First-principles data

1. Mg2Sc6C (Fm-3m, No. 225), with the lattice vectors of Mg2Sc6O: DFT-PBEsol (remark: doubtful: the average over energy may be far from the value at the Fermi level itself, and can even change the other way) density of states within about 0.2 eV of the Fermi level 1.322 states/eV per atom
2. HfV5 (P-3m1, No. 164): DFT-PBEsol density of states within about 0.2 eV of the Fermi level 1.556 states/eV per atom, shear modulus (Hill average) 29.02 GPa, Young's modulus (Hill average) 82.22 GPa, elastic constant C11 199.8 GPa, elastic constant C12 173.7 GPa, elastic constant C13 131.0 GPa
3. HfTiSi (P4/nmm, No. 129): DFT (LDA) density of states within about 0.2 eV of the Fermi level 0.842 states/eV per atom
4. CoGe2 (Pnnm, No. 58), with the lattice vectors of IrGe2: DFT (LDA) density of states within about 0.2 eV of the Fermi level 0.797 states/eV per atom, largest spin moment on one atom 0.000 μB
5. B11 AgTi (P4/nmm): DFT-PBEsol density of states within about 0.2 eV of the Fermi level 0.564 states/eV per atom, Drude plasma energy (mean over directions) 4.353 eV, Drude plasma energy (in the basal plane) 4.712 eV, Drude plasma energy (along c) 3.526 eV, resistivity times mean free path, ρλ (mean over directions) 17.11 10⁻¹⁶ Ω m², resistivity times mean free path, ρλ (in the basal plane) 16.34 10⁻¹⁶ Ω m²
6. ScAgSn (P-6m2): AM05 density of states within about 0.2 eV of the Fermi level 0.552 states/eV per atom, mean Fermi velocity 4.689 10⁵ m/s
7. SrCuO2 (Cmcm, No. 63), applied [010]–[001] shear of +2.4%: r2SCAN+D3(BJ) density of states within about 0.2 eV of the Fermi level 0.167 states/eV per atom, energy relative to the unstrained cell 2.021 meV/atom, shear stress 1.921 GPa
8. ZrNi2Sb (P6_3/mmc, No. 194): DFT-PBEsol density of states within about 0.2 eV of the Fermi level 0.743 states/eV per atom
9. ScC2 (P6/mmm, No. 191): MS0 density of states within about 0.2 eV of the Fermi level 0.328 states/eV per atom, mean Fermi velocity 6.733 10⁵ m/s
10. SrMgLaIn (P4mm, No. 99): SCAN+rVV10 density of states within about 0.2 eV of the Fermi level 0.745 states/eV per atom, mean Fermi velocity 3.179 10⁵ m/s
11. CaZrP (P4/nmm): DFT-r2SCAN density of states within about 0.2 eV of the Fermi level 0.269 states/eV per atom, Drude plasma energy (mean over directions) 3.019 eV, Drude plasma energy (in the basal plane) 3.663 eV, Drude plasma energy (along c) 0.713 eV, resistivity times mean free path, ρλ (mean over directions) 30.48 10⁻¹⁶ Ω m², resistivity times mean free path, ρλ (in the basal plane) 20.75 10⁻¹⁶ Ω m²
12. B4NP2Sb (P3m1, No. 156): MS-PBEl density of states within about 0.2 eV of the Fermi level 0.109 states/eV per atom
13. Ba2TiNbO6 (Fm-3m, No. 225): DFT-PBEsol density of states within about 0.2 eV of the Fermi level 0.208 states/eV per atom, shear modulus (Hill average) 106.4 GPa, Young's modulus (Hill average) 266.8 GPa, elastic constant C11 330.3 GPa, elastic constant C12 106.0 GPa, elastic constant C44 102.7 GPa
14. ZrHf3C4 (Cmmm): DFT-HSE06 density of states within about 0.2 eV of the Fermi level 0.096 states/eV per atom
15. Cu3InAl2 (P4/mmm, No. 123): r2SCAN+rVV10 density of states within about 0.2 eV of the Fermi level 0.269 states/eV per atom
16. PbGe (P3m1): DFT-PBEsol density of states within about 0.2 eV of the Fermi level 0.431 states/eV per atom